DFT results

## NbCuKN2 [P-4m2, #115], -0.8% biaxial strain parallel to (100)
PBE results
density of states within about 0.2 eV of the Fermi level: 0.555 states/eV per atom
energy relative to the unstrained cell: 0.697 meV/atom
mean in-plane stress, positive in tension: -0.810 GPa

## PtPdSbAs [P3m1, #156]
PBEsol results
density of states within about 0.2 eV of the Fermi level: 0.531 states/eV per atom
mean Fermi velocity: 6.234 10⁵ m/s

## In2B2N3P [P-6m2]
LDA results
remark: doubtful
density of states within about 0.2 eV of the Fermi level: 0.378 states/eV per atom

## Al3Co3TaTi [Pmm2, #25], pressurized to 6 GPa
PBE results
density of states within about 0.2 eV of the Fermi level: 0.871 states/eV per atom

## FeCo2CSn [P4/mmm, #123], shear strain of +2.25% between the [001] and [110] directions
PBE results
density of states within about 0.2 eV of the Fermi level: 0.686 states/eV per atom
spin polarisation near the Fermi level: 4.69 %
largest spin moment on one atom: 1.297 μB
energy relative to the unstrained cell: 1.342 meV/atom
shear stress: 1.566 GPa

## InGaN2 [P-6m2]
PBEsol results
density of states within about 0.2 eV of the Fermi level: 0.025 states/eV per atom

## Sn2Au [Fm-3m, #225]
PBEsol results
density of states within about 0.2 eV of the Fermi level: 0.542 states/eV per atom

## In2TaScAs2 [F222, #22], +2.25% biaxial strain parallel to (001)
PBEsol results
density of states within about 0.2 eV of the Fermi level: 0.493 states/eV per atom
energy relative to the unstrained cell: 11.29 meV/atom
mean in-plane stress, positive in tension: 4.141 GPa

## ordered W0.5Mo0.5N [P-6m2, #187]
PBE results
density of states within about 0.2 eV of the Fermi level: 0.444 states/eV per atom

## Au5Li3 [P3m1, #156]
WC results
density of states within about 0.2 eV of the Fermi level: 0.326 states/eV per atom

## ZnPdMg2 [P4/mmm, #123], uniaxial strain ε = +1% along [001]
PBE results
density of states within about 0.2 eV of the Fermi level: 0.318 states/eV per atom
energy relative to the unstrained cell: 0.370 meV/atom
uniaxial stress, positive in tension: 0.557 GPa

## Sn8AuNi [C222, #21], +2% biaxial strain parallel to (001), zero out-of-plane strain
PBE results
density of states within about 0.2 eV of the Fermi level: 0.466 states/eV per atom
mean in-plane stress, positive in tension: 2.197 GPa